## product complex of the gas-phase silylation Cu(Me-amd) + SiH4 → Cu(SiH3) + HMe-amd, singlet; HMe-amd: N,N'-dimethylacetamidine, Me-amd: N,N'-dimethylacetamidinate
ωB97M-V//ωB97X-D3(BJ) results
remark: not checked against measurements
H(298 K) − ΣH(free reactants, 298 K): -150.7 kJ mol⁻¹

## gas-phase MoO2Br2 + SiH2 → MoO2(SiH2Br)Br insertion intermediate, singlet, with both the old and the new bonds
PBE0-D3(BJ)//ωB97X-D3(BJ) results
remark: not checked against measurements
H(298 K) − ΣH(free reactants, 298 K): -202.1 kJ mol⁻¹